Computed values

crystal & case & theory & remark & σ$_{peak}$ (O K-edge absorption, 1st of 3 peaks) [Mb] & O K-edge XAS intensity at the top of peak 2 of 3 (as a cross section) [Mb] & σ$_{peak}$ (O K-edge XAS, peak 3 of 3) [Mb] \\
\hline
amorphous indium-gallium oxide (1:2 In:Ga) & O atom (neighbours Ga at 1.82 Å (which has 4 O), Ga at 1.91 Å (5 O), In at 2.12 Å (6 O)), defect-free, melt-quenched sample 6, broadened by 1 eV, energy scale aligned to the experimental peak of ZnO & LAK with a full core hole on r²SCAN geometries & not checked against measurements; a learned potential made the glass & 0.78 & 0.98 & 0.65 \\